Calculated properties

CGeSi2 in R3m, (11-20) facet, 6.9 Å thick film by DFT-PBEsol => work function 4.51 eV
CoFe2Ni in P4/mmm, (110) facet, 4.1 Å thick film by DFT-PBEsol => work function 4.91 eV
L12 AlFe3 in Pm-3m, (111) surface, 8.3 Å film by DFT-PBE => work function 4.81 eV
NiAs-type CrSb, (11-20) facet, 8.0 Å thick film by DFT-PBE => work function 4.56 eV
CMoNTa in P3m1, (11-20) facet, 8.8 Å thick film by DFT-r2SCAN => work function 3.86 eV
HfSe in P-6m2, (11-20) facet, 7.0 Å thick film by DFT-PBEsol => work function 3.56 eV
NTa in P63/mmc, (10-10) facet, 10.1 Å thick film by DFT-r2SCAN => work function 4.46 eV [measured: NTa (phase not stated): work function 4.3 eV (film, approximate, gate metal)]
CoRuSi2 in P4/mmm, (110) facet, 6.1 Å thick film by optB88-vdW => work function 5.07 eV
InTe in Fm-3m, (001) surface, 18.9 Å film by r2SCAN+SOC => work function 4.39 eV
AuAl in P21/m, (010) surface, 3.5 Å film by DFT (LDA) => work function 4.43 eV
AuSn, (10-10) film, about 12 Å thick by optB88-vdW => work function 4.49 eV
FeSi-type RhSn, (001) facet, 7.6 Å thick film by DFT (LDA) => work function 4.69 eV
rock-salt CZr in Fm-3m, (001) facet, 7.0 Å thick film by DFT-PBEsol (remark: doubtful) => work function 3.92 eV [measured: CZr (Fm-3m): work function 3.8 eV]
hcp Ag in P63/mmc, (0001) facet, 4.7 Å thick film by WC (remark: doubtful: the k-mesh, or the interpolation on it, may be too coarse) => work function 4.78 eV [measured: Ag (phase not stated): work function 4.46 eV (average over surfaces)]
CHfN2Nb2 in P-3m1, (10-10) facet, 5.5 Å thick film by DFT-PBEsol => work function 4.22 eV
vacancy-ordered double perovskite Cl6Cs2W, (110) facet, 7.2 Å thick film by vdW-DF-C09 => work function 4.01 eV
Pt3Pd2 in R-3m, (10-11) surface, 7.1 Å film by DFT-PBE => work function 5.32 eV
1T-TiSSe in P3m1, sheet, 1 layer by DFT-PBEsol => work function 5.50 eV
Al2PtRh in P4/mmm, (110) facet, 8.8 Å thick film by DFT-PBE => work function 4.75 eV
O2V(R), (001) facet, 4.3 Å thick film by DFT-PBE => work function 4.93 eV [measured: VO2 (P21/c): work function 4.81 eV]
N2Zr3 in R-3c, (0001) facet, 5.2 Å thick film by DFT-PBE => work function 4.44 eV
AgCuNiSn in F-43m, (110) facet, 8.9 Å thick film by DFT (LDA) => work function 4.72 eV
Hf3S3Se5Ta, Cl substitutional on S (Cl(S)) (site 3 of 3) in a sheet, 11.1% Cl substitution by DFT-PBE (remark: doubtful: the cells may differ in a second way, such as a distortion that only some of them made, so their differences needn't come from the stated change) => work function 5.03 eV
CN2Nb4 in I4/mmm, (100) facet, 11.1 Å thick film by DFT-PBE => work function 3.38 eV